DFT results

rVV10 run on Ni4GeSi3 in R3, biaxial ε_∥ = +1.2%, (0001) plane finished: electronic density of states near the Fermi level (within about 0.2 eV) = 0.358 states/eV per atom
revTPSS run on NiAg in Cmmm (remark: doubtful) finished: electronic density of states near the Fermi level (within about 0.2 eV) = 0.965 states/eV per atom, spin polarization around the Fermi energy = -53.16 %
SCAN run on Ru3Mo2NiCu2 in C222 finished: electronic density of states near the Fermi level (within about 0.2 eV) = 0.881 states/eV per atom
r2SCAN run on K2AuTlI6 in P4/mmm finished: electronic density of states near the Fermi level (within about 0.2 eV) = 0.319 states/eV per atom
PBEsol run on Nb3Co3Ge2Si in P-62m, biaxial ε_∥ = -3%, (10-10) plane finished: electronic density of states near the Fermi level (within about 0.2 eV) = 0.839 states/eV per atom, spin polarization around the Fermi energy = -11.46 %, maximum local spin moment = 0.191 Bohr magnetons, strain energy E_s = 28.98 meV per atom, mean in-plane stress (negative in compression) = -11.16 GPa
PBEsol run on PtCoGeSi in Pmn2_1 finished: electronic density of states near the Fermi level (within about 0.2 eV) = 0.270 states/eV per atom
r2SCAN run on AuCu2Sn in Pmmn, strained +3.38% in shear between [001] and [010] finished: electronic density of states near the Fermi level (within about 0.2 eV) = 0.250 states/eV per atom, strain energy E_s = 1.116 meV per atom, stress in shear = 0.722 GPa
LDA run on Ti3V2CN4 in R-3m, under uniaxial strain of -2.4% in the [11-20] direction finished: electronic density of states near the Fermi level (within about 0.2 eV) = 0.479 states/eV per atom, strain energy E_s = 8.181 meV per atom, σ_uniaxial (tensile > 0) = -12.29 GPa
PBEsol run on Pd6Ge2Si in P-6, strained +1.5% in shear between [0001] and [11-20] finished: electronic density of states near the Fermi level (within about 0.2 eV) = 0.222 states/eV per atom
PBEsol run on MnCoNi6 in R-3m finished: electronic density of states near the Fermi level (within about 0.2 eV) = 1.352 states/eV per atom, spin polarization around the Fermi energy = -37.09 %, maximum local spin moment = 2.984 Bohr magnetons
LDA run on CaCd2 in I4/mmm finished: electronic density of states near the Fermi level (within about 0.2 eV) = 0.419 states/eV per atom
PBE run on B20 MnSi, biaxial ε_∥ = -0.8%, (001) plane finished: electronic density of states near the Fermi level (within about 0.2 eV) = 0.614 states/eV per atom, spin polarization around the Fermi energy = -47.27 %, maximum local spin moment = 1.007 Bohr magnetons; vs experimental value: unstrained MnSi (B20, P213): ordered moment = 0.4 μB (for Mn, approximate, helical ordered state)
AM05 run on Ta2NbMoP4 in P3m1, biaxial ε_∥ = +3%, (0001) plane finished: electronic density of states near the Fermi level (within about 0.2 eV) = 0.284 states/eV per atom, strain energy E_s = 24.04 meV per atom, mean in-plane stress (negative in compression) = 8.409 GPa
WC run on IrPdGe2 in P2_1 finished: electronic density of states near the Fermi level (within about 0.2 eV) = 0.578 states/eV per atom
LDA run on LiVNBr in P-6m2 finished: electronic density of states near the Fermi level (within about 0.2 eV) = 0.521 states/eV per atom, spin polarization around the Fermi energy = -15.66 %, maximum local spin moment = 0.735 Bohr magnetons
r2SCAN run on Hg2SSe in R-3m finished: electronic density of states near the Fermi level (within about 0.2 eV) = 0.415 states/eV per atom, average v_F = 4.817 10⁵ m/s